First-principles data

PW91 run on trigonal GeSi3O8 (P321), P321 configuration, 12% heteroatomic pairs (remark: doubtful: it includes the strain energy of another functional's geometry) finished: ΔE relative to the P3 configuration = -5.347 meV/atom